Task: estimate the r²SCAN result for GaNi₂V in I4/mmm.
Answer: 450 nm reflectance 57 %, 550 nm reflectance 52 %, 633 nm reflectance 49 % and 650 nm reflectance 49 %